HSE06 predicts that Eu2H3F (P-3m1) has a max. atomic spin moment ms of 6.790 Bohr magnetons.
PBEsol predicts that HfV2Te4 (Cm) has a max. atomic spin moment ms of 2.040 Bohr magnetons.
LDA gives murdochite-type Mg6MnO8 (-0.5% uniaxial strain along [001]) a max. atomic spin moment ms of 2.653 Bohr magnetons.
LDA predicts that C6H18Cr2N12 (R-3) (at 2 GPa) has a max. atomic spin moment ms of 2.913 Bohr magnetons.